Simulation summary

We ran hybrid DFT (HSE06) on Ni on Y's site in cubic Y2O3 (Ia-3) (in its lowest form at each charge) (remark: the supercell may bias an open shell's anisotropy; not checked against measurements) and found that its hydrostatic strain-induced shift in formation energy for charge state q = -1 at ΔV/V = -1.5%, with EF at the valence band maximum is -99 meV, its hydrostatic strain-induced shift in formation energy for charge state q = -1 at ΔV/V = +1.5%, with EF at the valence band maximum is 90 meV, its strain-induced change in formation energy of the defect in charge state -1 with the Fermi level at the valence band maximum, most favourable orientation, (001) biaxial strain of -2% is -187 meV, its strain-induced change in formation energy of the defect in charge state -1 with the Fermi level at the valence band maximum, most favourable orientation, (001) biaxial strain of +2% is 44 meV, its E_form(ε = -1%) − E_form(ε = 0), uniaxial σ ∥ [110], q = -1, EF = EV, lowest-energy orientation is -52 meV and its E_form(ε = +1%) − E_form(ε = 0), uniaxial σ ∥ [110], q = -1, EF = EV, lowest-energy orientation is -2 meV.
When reacted XeF2 (split into Xe (with no bond to the surface), F (with no bond to the surface) and F (on Si)) on β-Si3N4 (0001) facet functionalized with NH2 at 6.0/nm² and NH at 6.0/nm² (adsorption density 0.67 nm⁻²) is calculated with r2SCAN on r2SCAN+rVV10 geometries (remark: other products may be lower), the adsorbate-induced vacuum level shift relative to the adsorbate-free surface is 1.01 eV.
We ran LAK on r2SCAN geometries on an H on metal at an O vacancy holding two H (charge +2) in amorphous In-Ga-Zn oxide (In:Ga:Zn = 3:1:2) (remark: such values missed their lab check, which had only other elements; a learned potential made the glass; some sites include a lasting rearrangement of the glass) and found that its mean abs(C_Q) for ²H over 5 sites is 0.057 MHz, its minimum magnitude of the ²H quadrupolar coupling constant C_Q over 5 sites is 0.044 MHz, its ²H C_Q magnitude (max. of 5 sites) is 0.072 MHz and its site-to-site variation in the absolute ²H quadrupole coupling constant C_Q (1σ, 5 sites) is 0.012 MHz.
When C2H5/Mo(110) (surface cell area 1.12 nm²) is calculated with rev-vdW-DF2, the E_form per adsorbate (mean, 0.9 nm⁻², reference states CH4(g), H2(g)) is 0.40 eV, the E_form per adsorbate (mean, 1.8 nm⁻², reference states CH4(g), H2(g)) is 0.42 eV, the E_form per adsorbate (mean, 2.7 nm⁻², reference states CH4(g), H2(g)) is 0.44 eV, the E_form per adsorbate (mean, 3.6 nm⁻², reference states CH4(g), H2(g)) is 0.45 eV, the E_form per adsorbate (mean, 4.5 nm⁻², reference states CH4(g), H2(g)) is 0.57 eV and the E_form per adsorbate (mean, 5.3 nm⁻², reference states CH4(g), H2(g)) is 0.61 eV.
We ran hybrid DFT (HSE06) on antisite Zn on the In sublattice (Zn_In) in monoclinic indium gallium zinc oxide (P2/m, no. 10) (cation-ordered structure, lowest-energy configuration for each charge state) (remark: not checked against measurements) and found that its (0/+1) charge transition level above the VBM is 0.15 eV, its linear pressure coefficient of ε(+1/0) − E_VBM is -18 meV/GPa and its rate of change with pressure of EC − ET for the (+1/0) level is 41 meV/GPa.
When the gas-phase reaction Al(N(CH3)2)2(acac) → Al(N(CH3)2)(acac) + N(CH3)2 (acac: acetylacetonate) is calculated with a collision-limit estimate on PBE0-D3(BJ) with Lindemann falloff (remark: not checked against measurements), the lg(k_upper / s⁻¹) at 300 °C, 100 Pa of N2 is -11.9.
We ran DFT (r2SCAN) on a free-standing wire, 0.42 nm across and running along [110], of tetragonal niobium monophosphide (I4_1md, no. 109) (4-atom Nb2P2 repeat unit) (remark: the relaxation wasn't fully converged; magnetic here, unlike the bulk, perhaps spuriously) and found that its largest local magnetic moment on any atom is 1.16 μB, its lowest signed atom-resolved magnetic moment (positive along the largest moment) is -0.74 μB and its sum of local magnetic moments per 4-atom cell is 0.41 μB.
We ran B2GP-PLYP-D3(BJ)//ωB97X-D3(BJ) on the gas-phase ion-pair formation e⁻ + WCl5(NCO) → WCl5⁺ + NCO⁻ + e⁻ (remark: not checked against measurements) and found that its thermodynamic threshold energy at 0 K is 7.79 eV.
We ran HSE06 ΔSCF on r2SCAN+rVV10 geometries on fluorinated α-Al2O3(1-102), with 8.2 terminal F and 8.2 bridging F per nm² (remark: its lab check passed, but had no case like this; the surface is metastable, as it has a lower form) and found that its bulk-like O 1s binding energy at about 6 Å depth (vacuum-level reference, calibrated using one measured line) is 541.21 eV.
When an O atom (bonded to 1 Si at 1.61 Å and 2 Hf at 2.20 to 2.34 Å; 4.7 Å from the defect's centre; 0.2 Å into the monoclinic HfO2 from the interface) at an O vacancy with 2 La in place of 2 Hf beside it (charge -2; 1.0 Å into the monoclinic HfO2 from the interface) in a stack of amorphous SiO2 with a monoclinic HfO2(001) overlayer is calculated with HSE06 ΔSCF (remark: atoms' shifts narrowly missed their lab check; one small model of the interface; includes a wider rearrangement of the stack), the ΔBE (O 1s, same atom, with defect minus without) is -0.41 eV.
When the gas-phase protolysis WOF4 + HCl → WOClF3 + HF is calculated with ωB97X-D3(BJ), the distance between the newly bonded W and Cl atoms in the first product is 2.27 Å, the Mayer bond order of the new W-Cl bond in the first product is 1.13, the W Hirshfeld charge (first product) is 0.92 e, the H-F bond length in the second product (bond formed by the reaction) is 0.93 Å and the Mayer's bond order for the new hydrogen-fluorine bond in the second-listed product is 0.97.
We ran DFT (r2SCAN) on substitutional Cl on the O site in amorphous In-Ga-O (In:Ga = 3:1) (O site, originally CN = 3 with r(O–Ga) = 1.81, 1.99 Å and r(O–In) = 2.10 Å) (remark: a learned potential made the glass; not checked against measurements; one site in one model) and found that its energy of the oxygen vacancy filling reaction with half a molecule of Cl2 (defect charge 0 unfilled and +1 filled, Fermi level at the conduction band minimum, negative if favoured) is -1.51 eV and its energy of the oxygen vacancy filling reaction with half a molecule of Cl2 (defect charge +2 unfilled and +1 filled, Fermi level at the conduction band minimum, negative if favoured) is -0.84 eV.
When Ir_Pd point defect in a free-standing Cairo-pentagonal PdS2 monolayer is calculated with rev-vdW-DF2 (remark: a lower bound, as the guest's own compounds aren't counted; not checked against measurements), the neutral defect formation energy (S-rich, Ir from fcc Ir) is 0.51 eV and the neutral defect formation energy (Pd-rich, Ir from fcc Ir) is 1.09 eV.
We ran PBE0-D3(BJ) on r2SCAN+rVV10 geometries on the reaction Si-O + HCl → Si-Cl + H-O of one molecule with one Si-O bond in SiO2 glass with six Si atoms per OH group (represented by Si36O75H6) (for one 1.61 Å Si–O bond chosen for its low-energy transition state, attacked Si coordinated by 4 O, leaving O by 2 Si, Si–O–Si angle 140°) (remark: not checked against measurements; the glass is a bond-switching model) and found that its reactant complex energy with respect to the isolated molecule and the empty glass is -0.46 eV.
When a 5-layer stack of WSe2 in AbA BcB AbA BcB AbA stacking (sites lettered from the bottom, anions in capitals) is calculated with rev-vdW-DF2 (remark: not checked against measurements), the in-plane lattice constant held at the single-layer value is 3.299 Å, the interlayer binding energy per unit area per interface is 22.48 meV/Å^2, the potential step (top vacuum minus bottom vacuum) is 0.0 mV and the out-of-plane dipole moment per unit area P_2D (positive upward) is 0.000 pC/m.
When ferroelectric orthorhombic (Pca2_1) Hf0.75Zr0.25O2 with 1.56% uncompensated oxygen vacancies (per O site) (no applied stress, one quasirandom Hf24Zr8O63 supercell, single-domain homogeneous reversal by way of the T phase (P4_2/nmc)) is calculated with DFT (r2SCAN) (remark: not checked against measurements), the barrier height for polarization switching is 70.7 meV per formula unit, the E_reversed − E_initial (dopants fixed in place) is 1.2 meV per formula unit and the half the switched polarization along c is 52.6 μC/cm2.